First-principles data

Crystal & Method & Bare plasma frequency ω_pl [eV] & rms electron group velocity at E_F [×10⁵ m/s] & Product of electrical resistivity ρ and carrier mean free path λ [×10⁻¹⁶ Ω m²] & min. plasma freq. [eV] & ω_p,max [eV] & Best-axis ρλ [×10⁻¹⁶ Ω m²] \\
\hline
tetragonal PtO & r2SCAN & 0.94 & 1.94 & 121 & 0.65 & 1.05 & 102 \\